Crystal & Case & Method & Remark & Result \\
\hline
the aqueous cleavage of the Si-O bond of Si(OH)3-OSiF3 (a cluster model of SiO2) by HF with H3O⁺ & 3 further explicit waters, etchant at 1 mol/L, its parts already together, associative path & ωB97M-V/SMD//B3LYP-D4 & this method missed its lab check; the change with temperature is unreliable & free energy of activation ΔG_act (80 °C, max. rise from reactants or any prior minimum) 58.4 kJ/mol; common logarithm of the transition-state theory (TST) rate per bond per second with 1 molar pre-associated etchant at 80 °C 4.2 \\
β-gallium sesquioxide & Cu interstitial defect (Cu_i), charge +1 & DFT-r2SCAN & - & on-site force constant of Cu along the softest direction 2.0 eV/Å²; intermediate principal value of the onsite force-constant tensor Φii of the copper atom 6.4 eV/Å²; on-site IFC of Cu (stiffest axis) 37.4 eV/Å² \\
NF3 adsorbed at the fluorinated (-111) face of monoclinic ZrO2, 18.0 F per square nanometre & coverage 0.75 per nm², intact & RPBE-D3//r2SCAN+rVV10 & not checked against measurements; the surface is metastable, as it has a lower form & adsorbate binding energy Eb (more negative = stronger binding) -0.04 eV \\
w-Al0.75Sc0.25N:B with B at 8.33% of cation sites & (0001) film at -1% biaxial strain, one quasi-random Al32Sc12B4N48 cell & r2SCAN+rVV10 & - & cell volume normalized per cation site 21.83 Å3; lattice constant ratio (c/a) 1.577; mean wurtzite u value 0.3811; mean in-plane stress (tensile positive) -3.3 GPa \\
AlBrCl2* → AlCl2* + Br* on the Al-terminated Al3Ti(110) surface & - & harmonic transition-state theory on optB88-vdW//rev-vdW-DF2 & the same calculation in rev-vdW-DF2 missed its lab check on barriers & log₁₀ of the forward rate constant kf (s⁻¹) at 200 °C 10.9; log₁₀ of the forward rate constant kf (s⁻¹) at 300 °C 11.2; log₁₀ of the forward rate constant kf (s⁻¹) at 400 °C 11.4; base-10 logarithm of the per-site reverse rate constant in s⁻¹ at 300 °C and unit coverages 11.8; log10 of the reaction probability per gas-surface collision at 300 °C 0.0 \\
surface-fluorinated bixbyite In2O3(111) (3.4 F_br/nm²) & surface In atom (bonded to 5 O; 1.2 Å below the surface's top heavy atom; one of 3 alike) & HSE06 ΔSCF on r2SCAN+rVV10 geometries & its lab check passed, but had no case like this; its calibration, in a metal, may not carry over & In 3d5/2 core-electron binding energy (CEBE) relative to vacuum after calibration to a single measured line 450.00 eV \\
gas-phase dissociation Zn(OH)(acac)⁻ → Zn(OH)⁻ + acac & acac: acetylacetonato & ωB97M-V//ωB97X-D3(BJ) & not checked against measurements & dissociation energy D_0 2.86 eV \\
amorphous In-Ga-Zn oxide (In:Ga:Zn = 1:3:2) & O atom (bonded to 2 In, 1 Ga and 1 Zn; to 2 In and 1 Ga without the defect; 3.23 Å from the defect) at interstitial H (charge -1; as a hydroxyl; nearest metals Zn at 2.4 Å, In at 2.7 Å, Ga at 2.7 Å, Zn at 2.7 Å and In at 2.8 Å) & DFT-r2SCAN & not checked against measurements; a learned potential made the glass; metals trap two of the electrons, and in HSE06 such forms are almost never as stable as charge +1; includes a lasting rearrangement of the glass; without the cell's charged background, about 0.2 eV higher per unit of positive charge; with the core hole its sign may differ & O 1s binding energy shift without final-state effects, relative to the O average in the defect-free film -0.17 eV; initial-state O 1s core-level binding energy shift relative to the same atom in the defect-free structure -0.36 eV \\
Si0.5Ge0.5(100)-(2×1), with one H on each dimer atom & etch step (*Ge)2GeF2 + HF(g) → (*Ge)GeF3 + *GeH (HF breaking the Ge-Ge back bond; once the site has reacted with 1 HF), 1.22 nm² cell & r2SCAN+rVV10 & this method missed its lab check on barriers; one random arrangement of the alloy & activation energy from the adsorbed state 1.84 eV; transition-state energy vs. reactants at infinite separation 1.36 eV; reverse reaction barrier 1.52 eV \\
gaseous Hf(NEtMe)3 & name: tris(ethylmethylamido)hafnium & PBE0-D3(BJ)//ωB97X-D3(BJ) & not checked against measurements & IE_v 5.31 eV; adiabatic ionization energy (AIE) including structural rearrangement of the cation 4.81 eV \\
P21/c HfO2 with 18.8% of the cations replaced by Sn & stress-free, one quasi-random Hf26Sn6O64 cell & DFT (LDA) & not checked against measurements & smallest of the three pseudocubic lattice parameters 5.057 Å; intermediate pseudocubic lattice parameter 5.124 Å; maximum pseudocubic lattice parameter 5.241 Å \\
amorphous HfO2 with 6.7×10¹⁴ OH/cm² & HfCl4 adsorbed on a full inhibitor layer of hexanethiol (bound by HexSH + OH* → C6H13S* + H2O; 4.2 per nm²), less one molecule per cell,, 1.19 nm² cell, gas at 10 Pa & transition-state theory on r2SCAN+rVV10 & not checked against measurements; one patch of a glass that a learned potential made; with estimated vibrations & log10 θeq of the intact molecule at 250 °C, neglecting reactions 0.0 \\
otherwise hydrogen-terminated Si(110) surface & reaction Sb(CH3)3(g) → Sb(CH3)2* + CH3* (dissociative adsorption) at two bonded surface atoms (bare Si and bare Si), 1.25 nm² cell & r2SCAN+rVV10 & - & zero-point vibrational energy (ZPVE) correction to the barrier height, measured from the adsorbed state -0.13 eV; ZPE contribution to the saddle-point energy relative to the separated reactants -0.10 eV; ZPE shift of the initial-state adsorption energy (before reaction) 0.04 eV; ΔE_ZPE of the product state, referenced to the separated reactants 0.04 eV \\
hydrogenated amorphous silicon carbonitride (a-SiCN:H, 39 at.% H, Si36N22C28H54 cell) & reaction Si-N + H2S → Si-SH + H-N of one molecule with one Si-N bond, at one 1.71 Å bond picked for a low transition state, with the attacked Si bonded to 4 N, and the leaving N to 1 H and 2 Si at angles of 112° and 127° to the bond & PBE0-D3(BJ) on r2SCAN+rVV10 geometries & barely checked against measurements; the glass is a bond-switching model; probably about 0.2 eV too low, to judge by coupled cluster on molecules; the attacked bond doesn't fully break; a higher saddle may lie on the way; the product is barely a minimum & energy of the transition state with respect to the separated reactants (free molecule and glass) 0.06 eV; reaction barrier measured from the molecule's most stable state beside the bond 0.52 eV \\
outward O diffusion at IrAl(110) (Al/Ir termination) & the most weakly bound atom of an adsorbed layer of 9.8 O atoms/nm² (5 per cell), with the others left on the surface, from its most stable site up to 2.15 Å deep to that on the surface & BEEF-vdW + harmonic transition-state theory on rescaled rev-vdW-DF2 geometries and vibrations & not checked against measurements; the saddle leads to a state with another adatom moved & decimal logarithm of the rate constant k in reciprocal seconds at 200 °C 10.6; decimal logarithm of the rate constant k in reciprocal seconds at 300 °C 11.0; decimal logarithm of the rate constant k in reciprocal seconds at 400 °C 11.3 \\
Σ5 (310)[001] symmetric tilt grain boundary in CsCl-type NiAl & - & DFT-r2SCAN & - & site-to-nucleus distance of the largest interstitial site 2.18 Å \\